DFT results

Q: What does HSE06+D3(BJ) give for SeOCl₂ (P2₁/m)?
A: The computed smallest valence-to-conduction band gap at the same k-point is 4.443 eV and the median ħω of optical transitions is 8.362 eV.

Task: estimate the DFT-LDA result for BaNiCl6 (R-3m).
Answer: enthalpy of formation -1.56 eV atom⁻¹

Q: What does DFT (PBEsol) give for NiCu3O6 (Cmmm) (remark: doubtful; without LO-TO splitting)?
A: The highest optical phonon frequency at Γ is 683 cm⁻¹.

Task: estimate the PET-OMat-S (machine-learned potential) result for intermetallic Ti₂Nb₂RuAl₇ (Imm2) (remark: without LO-TO splitting).
Answer: highest optical phonon frequency at Γ 357 cm⁻¹

Task: estimate the r²SCAN+rVV10 result for the barium lead oxide BaPb₃O₄ (P6̄2c).
Answer: hole conductivity effective mass (directional harmonic mean) 0.955 mₑ

Q: What does DFT (PBEsol) give for the calcium titanium oxide Ca₃Ti₂O₇ (Imm2)?
A: The lattice parameter along the a axis is 3.831 Å, the lattice constant b is 19.29 Å, the unit cell dimension c is 3.894 Å, the mass density is 3.786 g/cm³ and the ⟨d_NN⟩ is 1.990 Å.
Experimentally, Ca3Ti2O7 (Cmc21) has a density of 3.75 g/cm³ (annealed at 1200 C).

Q: What does r2SCAN meta-GGA give for the scandium indium oxide Sc₂InO (R3̄m) (at p = 3 GPa)?
A: The lattice parameter along the a axis is 3.254 Å, the unit cell dimension c is 21.48 Å, the mass density is 5.583 g/cm³, the ⟨d_NN⟩ is 2.428 Å, the minimum distance from Sc to its nearest neighbors is 2.224 Å and the d_max from Sc to its first coordination shell is 2.224 Å.

Q: What does MACE-MPA-0 (machine-learned potential) give for BaCe2O4 (Cmcm)?
A: The compression modulus is 89 GPa.

Task: estimate the WC result for YPd2Al (P63/mmc) (+2% biaxial strain in the (0001) plane, other dimensions held).
Answer: density of states within about 0.2 eV of the Fermi energy 0.574 states/eV per atom

Q: What does r2SCAN meta-GGA give for intermetallic PdAlSn (R3m) (cell parameters taken from PdInSn)?
A: The ⟨d_NN⟩ is 2.682 Å and the mean bond length between the Al site and its 3 nearest neighbours is 2.539 Å.

Task: estimate the r2SCAN meta-GGA result for the vanadium niobium oxide VNbO₄ (P4̄2₁m).
Answer: enthalpy of formation -2.87 eV atom⁻¹

Q: What does r2SCAN meta-GGA give for intermetallic TaNb₂Mo₈ (C2/m) (-1% isotropic strain within the (001) plane)?
A: The lattice parameter along the a axis is 13.03 Å, the lattice constant b is 4.456 Å, the unit cell dimension c is 7.010 Å, the mass density is 10.66 g/cm³, the ⟨d_NN⟩ is 2.704 Å and the minimum distance from Nb to its nearest neighbors is 2.734 Å.

Task: estimate the r²SCANh result for In2Al4As5Bi (P3m1).
Answer: computed bandgap 0.73 eV

Q: What does DFT (PBEsol) give for intermetallic FeNi₃ (I4/mmm)?
A: The net magnetization is 1.13 μB per atom.
Experiment gives FeNi3 (Cu3Au type, Pm-3m) a saturation moment per atom of 1.2 μB (0 K, ordered state).

Q: What does r2SCAN meta-GGA give for Cd₂GeS₄ (I4̄2m)?
A: The atomic volume is 25.4 Å³/atom.

Q: What does DFT (PBEsol) give for Cu₂AlBS₄ (Aem2)?
A: The atomic volume is 16.0 Å³/atom.

Q: What does OFR2 give for CaFeSb₂O₆ (R3)?
A: The net magnetization is 0.40 μB per atom.

Q: What does HSE06 hybrid DFT give for CdAlF5 (Immm)?
A: The computed bandgap is 6.99 eV.

Q: What does DFT (PBEsol) give for intermetallic Hf₄RuAg₃ (P4/mmm)?
A: The lowest Γ-point phonon frequency excluding acoustic modes (imaginary reported as negative) is 45.06 cm⁻¹.

Q: What does r²SCAN+D3(BJ) give for ScPS4 (P-1)?
A: The d_max from P to its first coordination shell is 2.054 Å.

Task: estimate the PET-MAD-S 1.6 (machine-learned potential) result for NaAgC₂N₂ (R3̄m).
Answer: enthalpy of formation -0.05 eV atom⁻¹

Q: What does BLYP give for intermetallic Mg₃NbAu₄ (P4/mmm)?
A: The enthalpy of formation is -0.51 eV atom⁻¹.

Q: What does DFT-LDA give for intermetallic HfTi₂Ga₄ (Immm) (at p = 8 GPa)?
A: The density of states within about 0.2 eV of the Fermi energy is 0.442 states/eV per atom.

Task: estimate the rSCAN result for intermetallic Rb₂Al₂PbSn (P4mm) (applied [110]–[001] shear of +6.75%).
Answer: computed bandgap 0.00 eV

Q: What does DFT (PBEsol) give for UAsTe (I4/mmm)?
A: The lowest Γ-point phonon frequency excluding acoustic modes (imaginary reported as negative) is 67.68 cm⁻¹.

Q: What does DFT (PBEsol) give for Bi₆TeO₁₂ (R3̄)?
A: The θ_D from elastic constants is 245.0 K.

Q: What does DFT (PBEsol) give for the rubidium nickel oxide Rb₄NiO₄ (C2/m)?
A: The enthalpy of formation is -1.10 eV atom⁻¹.

Q: What does r2SCAN meta-GGA give for intermetallic LaGa₂ (P6/mmm) (-1.2% isotropic strain within the (112̄0) plane)?
A: The density of states within about 0.2 eV of the Fermi energy is 0.452 states/eV per atom, the mean magnitude of the group velocity on the Fermi surface is 5.231 10⁵ m/s, the elastic strain energy is 3.774 meV atom⁻¹ and the half-trace of the in-plane stress tensor (compression negative) is -2.037 GPa.

Task: estimate the mBEEF result for the manganese copper nickel selenide Mn₂CuNiSe₄ (P4̄2m) (remark: doubtful).
Answer: net magnetization 0.88 μB per atom

Task: estimate the PET-OMat-S (machine-learned potential) result for chalcopyrite CdSnAs₂.
Answer: enthalpy of formation -0.12 eV atom⁻¹
When it is measured, the formation enthalpy is -60.7 kJ/mol.

Q: What does r2SCAN meta-GGA give for the magnesium vanadium bromide MgVBr₆ (R3̄) (ε_biax = +3% in the (0001) plane, all other strains zero)?
A: The density of states within about 0.2 eV of the Fermi energy is 0.547 states/eV per atom, the DOS spin polarization near E_F is 99.78 %, the highest spin moment of any atom is 1.410 μB, the elastic strain energy is 7.910 meV atom⁻¹ and the half-trace of the in-plane stress tensor (compression negative) is 1.451 GPa.

Q: What does HSE06 hybrid DFT give for Zr2IrCo (R-3m) (+1.5% shear strain between [110] and [001])?
A: The net magnetization is 0.00 μB per atom.